| Crystal | Space group | Method | Remark | Result |
|---|---|---|---|---|
| MgTiSe3 | P4mm | vdW-DF-C09 | doubtful: the gap is so narrow that the bands may be inverted | me* 0.50 m₀ |
| RhTi | P-6m2 | PBE | - | DOS within ~0.2 eV of EF 1.453 states/eV per atom; ⟨vF⟩ 2.674 10⁵ m/s |